First-principles data

## boron nitride in F-43m, iron substitutional on boron
DD-RSH-CAM results
remark: less sure for a partly filled d or f shell; a charge may not be stable; this method missed its lab check
(+2/+1) defect level above the top of the valence band: 0.04 eV
(+2/+1) defect level below the bottom of the conduction band: 6.50 eV
(+1/0) defect level above the top of the valence band: 0.19 eV
(+1/0) defect level below the bottom of the conduction band: 6.35 eV

## α-gallium(III) oxide, nitrogen substitutional on oxygen
DD-RSH-CAM results
remark: an unsure finite-size correction; the host's gap may be too wide; this method missed its lab check
(+5/+3) defect level above the top of the valence band: 2.53 eV
(+5/+3) defect level below the bottom of the conduction band: 3.38 eV

## NH₂ at an selenium site in freestanding monolayer 2H-WSe₂
r2SCAN+rVV10 + SOC results
remark: such values missed their lab check
(+1/0) defect level above the top of the valence band: 0.79 eV
(+1/0) defect level below the bottom of the conduction band: 0.63 eV
ε(+1/0) vs. vacuum: -4.30 eV
(0/-1) defect level above the top of the valence band: 1.63 eV
(0/-1) defect level below the bottom of the conduction band: -0.22 eV
ε(0/-1) vs. vacuum: -3.46 eV

## an adatom of Ti on free-standing monolayer 1T-SnSe2
r2SCAN+rVV10 + SOC results
remark: a shallow level, mostly set by the cell's size; depends on the cell's size; the same atoms are lower as another defect; such values missed their lab check
(+1/0) defect level above the top of the valence band: 0.65 eV
(+1/0) defect level below the bottom of the conduction band: 0.42 eV
ε(+1/0) vs. vacuum: -5.64 eV

## hexagonal gallium(III) nitride, lithium-oxygen pair (Li_Ga–O_N), minimum-energy configuration at every charge state
DD-r2SCAN results
remark: not checked against measurements
(+1/0) defect level above the top of the valence band: 0.43 eV
pressure coefficient of ε(+1/0) − EV: -10 meV/GPa
pressure coefficient of EC − ε(+1/0): 48 meV/GPa

## H adatom on free-standing monolayer InSe
r2SCAN+rVV10 + SOC results
remark: the same atoms are lower as another defect; such values missed their lab check
(+1/0) defect level above the top of the valence band: 1.50 eV
(+1/0) defect level below the bottom of the conduction band: 0.55 eV
ε(+1/0) vs. vacuum: -4.74 eV
(0/-1) defect level above the top of the valence band: 1.67 eV
(0/-1) defect level below the bottom of the conduction band: 0.37 eV
ε(0/-1) vs. vacuum: -4.57 eV

## rutile titania, interstitial fluorine
DD-RSH-CAM results
remark: a lower state may be missing; the guest may have taken a host atom's site; this method missed its lab check
(+1/-1) defect level above the top of the valence band: 2.53 eV
(+1/-1) defect level below the bottom of the conduction band: 1.55 eV

## diamond cubic silicon, aluminum-carbon pair (Al_Si–Cᵢ), minimum-energy configuration at every charge state
HSE06 results
(0/-1) defect level above the top of the valence band: 0.78 eV
pressure coefficient of ε(0/-1) − EV: 3 meV/GPa
pressure coefficient of EC − ε(0/-1): -20 meV/GPa

## beta-silicon nitride in P6₃/m, aluminum-vacancy pair (Al_Si–v_N), minimum-energy configuration at every charge state
HSE06 results
remark: not checked against measurements
(0/-1) defect level above the top of the valence band: 3.58 eV
pressure coefficient of ε(0/-1) − EV: 13 meV/GPa
pressure coefficient of EC − ε(0/-1): 1 meV/GPa

## N_S in free-standing monolayer 1T-SnS₂
dielectric-dependent range-separated hybrid r2SCAN results
remark: such values missed their lab check
(0/-1) defect level above the top of the valence band: 2.15 eV
(0/-1) defect level below the bottom of the conduction band: 1.43 eV
ε(0/-1) vs. vacuum: -5.88 eV

## monoclinic HfO2 in P21/c, Li on Hf's site, net spin 1 μB at charge -2 and 0 μB at charge -3
HSE06 results
remark: one charge is never the lowest (negative U)
(-2/-3) defect level above the top of the valence band: 1.40 eV
(-2/-3) defect level below the bottom of the conduction band: 4.32 eV

## diamond-cubic germanium in Fd-3m, copper at a substitutional site
DD-RSH-CAM results
remark: an unsure finite-size correction; spin-orbit coupling matters here, and is left out; less sure for a partly filled d or f shell; a charge may not be stable; a less sure level; this method missed its lab check
(-1/-2) defect level above the top of the valence band: 0.50 eV
(-1/-2) defect level below the bottom of the conduction band: 0.21 eV
measured: Ge (Fd-3m): defect level above the valence band 0.32 eV (for Cu, double acceptor, doubly charged Cu2- level), defect level below the conduction band 0.26 eV (for Cu, substitutional acceptor, 2-/3-, Hall vs temperature)